DFT results

- monoclinic ordered Ba1.5Sr0.5NBr in Pm, #6: PBEsol avg. distance from Sr to its 3 NNs 2.681 Å, avg. distance from Ba to its 3 NNs 2.745 Å